1. Ca₂MgSe₃ in Immm: r²SCAN avg. on-site spring constant k of Ca 85 N/m, avg. on-site spring constant k of Mg 43 N/m, avg. on-site spring constant k of Se 86 N/m